First-principles data

RPBE on rescaled r2SCAN geometries predicts that the B_i–P_Cu defect pair in Cu in No. 225 (108-site supercell, 1.86 Å apart, sharing no host neighbours, B beside 5 Cu) (remark: not checked against measurements; the lone B has another site of nearly the same energy) has a binding energy E<sub>b</sub> (positive values indicate an attractive interaction) of 0.480 eV.